Simulation summary

compound & space group & system & functional & result \\
\hline
Ho5Os4Ge10 & P4/mbm, no. 127 & - & r2SCAN & bulk modulus K 129 GPa \\
YMnGe & P-62m, no. 189 & - & r2SCAN & magnetization M 0.00 μ_B/atom \\
Ge2As2O7 & P-1, no. 2 & - & r2SCAN & G 11 GPa; Young modulus 24 GPa \\
Ti8CN2 & C2/m & - & r2SCAN & magnetization M 0.00 μ_B/atom \\
AuCrO2 & R-3m, no. 166 & - & r2SCAN & maximum local magnetic moment 2.45 μB; saturation magnetisation μ_0M_s 0.00 T; E(lowest non-FM order) − E(FM) -6 meV per magnetic atom \\
Ba12Sr5PtU6O36 & P-1 & - & HSE06 & E_f -3.11 eV/atom \\
Cu2HgTeI2 & Cmc21, no. 36 & - & r2SCAN+rVV10 & bulk modulus K 33 GPa \\
AgHg3 & Cmcm, no. 63 & - & r2SCAN & calculated band gap 0.00 eV \\
Ba3SnSi3Se & Cc, no. 9 & - & r2SCAN+rVV10 & G 23 GPa; Young modulus 57 GPa \\
CsNdIr4Si4 & P4mm, no. 99 & (001) surface & r2SCAN & E_surf 0.31 J/m² \\
Cd2BeO3 & Cmcm, no. 63 & - & G₀W₀@r2SCAN (with r2SCAN's spin-orbit coupling added) & calculated direct QP gap (G₀W₀+SOC) 2.08 eV; calculated offset of the smallest direct gap above the band gap in G0W0 with SOC 0.07 eV \\
Ta6Ga2Ge9As & C2, no. 5 & (001) surface, slab: large & RPBE & ΔE_H (RPBE) -0.17 eV; ΔE_N (RPBE) -0.65 eV; RPBE adsorption energy difference E_ads(H) − E_ads(N) 0.48 eV \\